Computed values

Compound & System & Method & Mg-O(ligand) coordination bond length [Å] & Shortest Mg–O(aqua) bond length [Å] & Longest Mg–water bond distance [Å] \\
\hline
[Mg(HO2)(H2O)5]⁺ cation in water & octahedral, singlet, ligand bound by 1 O, protonated at O; ligand, in any protonation state: peroxide & B3LYP-D4/C-PCM with no outer waters & 2.020 & 2.097 & 2.115 \\